Calculated properties

## SrLiBiTe3 (P2_1/m, #11)
DFT-HSE06 results
average distance d_avg from Sr to the 10 nearest atoms: 3.580 Å